Computed values

## Nb<sub>2</sub>TiN<sub>3</sub> in C2/m, biaxially strained by -1.2% in the (001) plane
r2SCAN+D3(BJ) results
theoretical band gap E<sub>g</sub>: 0.00 eV

## Li4ZrS3O in Cmc21
DFT (r2SCAN) results
theoretical band gap E<sub>g</sub>: 2.98 eV

## Ti<sub>2</sub>PbBaO<sub>6</sub> in Amm2, ε_[001] = -1.6%, uniaxial
MACE-MPA-0 (machine-learned potential) results
volume: 13.1 Å3/atom

## Ag<sub>8</sub>YK in C2/m
MACE-MPA-0 (machine-learned potential) results
volume: 23.2 Å3/atom